Simulation summary

At the HSE06 hybrid DFT level, a neutral Mo vacancy in NbW4Mo (space group P3m1) (36-atom cell, from the pure elements) (remark: doubtful: it includes the strain energy of another functional's geometry) shows an E_form of 5.06 eV. According to OFR2, a neutral O interstitial in Nb4NiInC2 (space group P-6m2) (32-atom cell, from the pure elements) (remark: doubtful: it includes the strain energy of another functional's geometry) has an E_form of -1.46 eV. At the SG4 level, a neutral Ag-on-Sn antisite defect (5-fold site) in Ba2Ag4Sn3Bi (space group No. 115) (30-atom cell, μi = μi(pure element)) (remark: doubtful: it includes the strain energy of another functional's geometry) shows an E_form of 1.25 eV. At the MACE-MPA-0 (machine-learned potential) level, a neutral I-on-Pd antisite defect in rubidium hexaiodopalladate (Rb2PdI6) (space group No. 87) (36-atom cell, μi = μi(pure element)) shows an E_form of 1.46 eV. According to r²SCAN+rVV10, a neutral Sr vacancy defect in SrAgCrSe3 (space group No. 11) (24-atom cell, μi = μi(pure element)) has an E_form of 5.48 eV. At the DFT (PBEsol) level, a neutral Ta vacancy (site 1 of 3) in TiTa3Mo4 (space group P4/mmm) (32-atom cell, from the pure elements) shows an E_form of 4.41 eV. According to PBEsol+D3(BJ), a neutral Li interstitial in InAl3As4 (space group I212121) (32-atom cell, from the pure elements) (remark: doubtful: it includes the strain energy of another functional's geometry) has an E_form of 0.09 eV. According to DFT (PBEsol), a neutral Ru vacancy defect in Ba3Ru4Ga4 (space group No. 121) (33-atom cell, μi = μi(pure element)) has an E_form of 0.40 eV. According to DFT (PBEsol), a neutral Al-on-Co antisite defect (8-fold site) in TiIr2Co3Al2 (space group No. 115) (32-atom cell, μi = μi(pure element)) has an E_form of -1.96 eV. According to r²SCAN+SOC, neutral Li at an interstitial site in MgZn4Se4Te (space group No. 8) (30-atom cell, μi = μi(pure element)) (remark: doubtful: it includes the strain energy of another functional's geometry) has an E_form of 0.85 eV. At the r2SCAN meta-GGA level, a neutral Ir-on-Cr antisite in MoCr4Ir (space group F-43m) (24-atom cell, from the pure elements) shows an E_form of -0.49 eV. According to r2SCAN meta-GGA, a neutral Ni vacancy defect (site 1 of 4) in RhNi4CuAl6 (space group No. 38) (24-atom cell, μi = μi(pure element)) has an E_form of 1.30 eV. At the SCAN level, neutral interstitial Bi in InBi2Te4 (space group No. 166) (28-atom cell, μi = μi(pure element)) (remark: doubtful: it includes the strain energy of another functional's geometry) shows an E_form of 1.39 eV. According to SevenNet-l3i5 (machine-learned potential), neutral C at an interstitial site in La2H5 (space group No. 141) (28-atom simulation cell, H-rich chemical potentials) has an E_form of 1.24 eV. According to PET-OMAD-S (machine-learned potential), neutral interstitial Ba in Ba2Au4AlGe3 (space group No. 115) (30-atom cell, μi = μi(pure element)) has an E_form of 2.82 eV. According to HSE06 hybrid DFT, a neutral Cu vacancy defect (11-fold site) in CaCu8As4 (space group No. 87) (26-atom cell, μi = μi(pure element)) (remark: doubtful: it includes the strain energy of another functional's geometry) has an E_form of 0.66 eV. At the SevenNet-0 (machine-learned potential) level, a neutral Ge vacancy defect in Zr3CuAl3Ge2 (space group No. 189) (27-atom cell, μi = μi(pure element)) shows an E_form of 1.50 eV. At the PET-OMat-S (machine-learned potential) level, neutral interstitial S in In2S5 (space group No. 9) (28-atom simulation cell, In-rich chemical potentials) (remark: doubtful: this method may have relaxed the cell to another structure than the given one) shows an E_form of 1.87 eV. According to HSE06 hybrid DFT, a neutral Si vacancy defect (site 2 of 12) in GeSi3 (space group No. 6) (32-atom simulation cell, Ge-rich chemical potentials) (remark: doubtful: it includes the strain energy of another functional's geometry) has an E_form of 2.92 eV. At the DFT (PBEsol) level, a neutral Ge vacancy defect (site 1 of 2) in Ge2Si5C5Sn2 (space group No. 160) (42-atom cell, μi = μi(pure element)) (remark: doubtful: two programs disagree under PBEsol) shows an E_form of -0.40 eV. According to rev-vdW-DF2, a neutral H interstitial in TiHfTaSe6 (space group P3m1) (36-atom cell, from the pure elements) (remark: doubtful: it includes the strain energy of another functional's geometry) has an E_form of 0.81 eV. At the mBEEF level, a neutral Ti vacancy defect in TiNi3Si4 (space group No. 6) (32-atom cell, μi = μi(pure element)) (remark: doubtful: it includes the strain energy of another functional's geometry) shows an E_form of 2.34 eV. At the DFT (PBEsol) level, a neutral Pd vacancy defect in ScPdGa4 (space group No. 11) (24-atom cell, μi = μi(pure element)) shows an E_form of 1.62 eV. At the vdW-DF level, a neutral O vacancy defect (next to 1 Fe and 1 Ta) in lead iron tantalate (Pb2FeTaO6) (space group No. 38) (30-atom cell, μi = μi(pure element)) (remark: not the ground state; doubtful: it includes the strain energy of another functional's geometry) shows an E_form of 3.67 eV.